Calculated properties

iridium (Ir) (Fm-3m), freestanding 0.27 nm (110) film, 2 atomic layers, 300 K, current along [001] / r²SCAN (remark: not checked against measurements) / ballistic conductance per width: 4.65 G₀/nm / ballistic conductance per cross-sectional area: 1.32 ×10¹⁵ S/m² / ratio to the bulk's ballistic conductance per area: 0.654 / ratio to the bulk's conductivity (at the same constant relaxation time): 0.340